Simulation summary

According to r²SCAN+rVV10, hexafluorobutadiene adsorbed on bare monoclinic HfO2(-111) (molecular adsorbate, areal density 0.76 nm⁻²) (remark: at best metastable, as a reacted form is lower in r2SCAN+rVV10) has an energy cost of deforming the surface to its adsorbed geometry of 2.17 eV, a molecular deformation energy on adsorption of 3.53 eV, an adsorbate-slab interaction energy, excluding deformation energies of -7.75 eV and a nonlocal dispersion contribution to the adsorption energy of -0.60 eV.